[r2SCAN+rVV10//rev-vdW-DF2] the reaction Co(CH3CH(CH2)NC(CH3)NCH(CH3)CH3)* → Co* + CH3CH(CH2)NC(CH3)NCH(CH3)CH3* on Co/Si-terminated CoSi(100) precovered with 15.4 Si per nm², 1.56 nm² cell (remark: the same calculation in rev-vdW-DF2 missed its lab check on clean surfaces' barriers; the surface itself rearranges; the layer rearranges into a lower form than its reference; an adsorbed state may be short-lived; the layer is metastable; the slab's lower magnetic state isn't used): activation energy of the reverse reaction from the separately adsorbed products = 1.55 eV
[optB88-vdW//rev-vdW-DF2] the reaction N2O* → NO* + N* on Ir(111) precovered with 7.8 Cl per nm², 1.03 nm² cell (remark: the same calculation in rev-vdW-DF2 missed its lab check on clean surfaces' barriers; the layer rearranges into a higher form than its reference, and a lower one may exist; the search may have missed a lower arrangement of the layer; an earlier saddle may be higher): activation energy of the reverse reaction from the separately adsorbed products = 1.28 eV
[optB88-vdW//rev-vdW-DF2] SiH3CH3* → CH3* + SiH3* on Br-precovered, Si-terminated NbSi2(10-12) (6.5 Br/nm²), A = 1.53 nm² (remark: the same calculation in rev-vdW-DF2 missed its lab check on clean surfaces' barriers; the surface itself rearranges; the layer rearranges into a higher form than its reference, and a lower one may exist): activation energy of the reverse reaction from the separately adsorbed products = 1.58 eV, apparent activation energy relative to the gas-phase reactant = 1.53 eV
[RPBE//rev-vdW-DF2] elementary step CH3CH2I* → C2H5* + I* on Rh(111) precovered with 1.9 cyclopentadienyl groups per nm², A = 1.57 nm²: activation energy of the reverse reaction from the separately adsorbed products = 1.81 eV